CH3 over Ru(0001) partly covered by a (2×2) O adlayer of one-quarter monolayer in hcp threefold hollows, adsorbed as the whole molecule, 0.99 per square nanometre / r2SCAN+rVV10 / minimum C-Ru distance between adsorbate C and surface Ru: 2.29 Å / minimum H-Ru distance between adsorbate H and surface Ru: 2.00 Å / largest change in C–H bond distance upon adsorption: 0.061 Å